LaAcF₆ (P6̄m2) by r2SCAN -> pressure derivative of the average refractive index (dn/dP) 2.23 10⁻³ per GPa, maximum stress-optic constant C 6.21 per TPa, maximum acousto-optic figure of merit M2 for longitudinal waves 1.09 10⁻¹⁵ s³/kg, maximum n⁷p²/(ρv) for Brillouin scattering 16.5 10⁻⁹ m² s/kg